Within r2SCAN, oxygen vacancy (V_O) close to the interface between amorphous Al2O3 and amorphous In3GaZn2O8 (z = 6.8 Å into a-In3GaZn2O8 (z = 0 at interface 1), bonding neighbors: 1 Ga, 1 In, 2 Zn) (remark: one site in one model; one charge is only metastable; the glass itself may hold the carrier; includes a wider rearrangement of the stack; not converged with the cell's size; the same calculation in HSE06 missed its lab check) is found to have a transition level above valence band of amorphous In3GaZn2O8 (+1/0) of 1.35 eV. Within HISS, oxygen vacancy (V_O) close to the interface between amorphous HfO2 and amorphous In3GaZn2O8 (2.0 Å into the a-HfO2 from interface 1) (remark: one site in one model; one charge is only metastable; a lower structure may be missing; the same calculation in HSE06 missed its lab check) is found to have a transition level above valence band of amorphous In3GaZn2O8 (+2/0) of 4.24 eV.